Calculated properties

- SnSi3 (#156), -0.8% isotropic strain within the (0001) plane: r²SCAN average volume per atom 23 Å³ per atom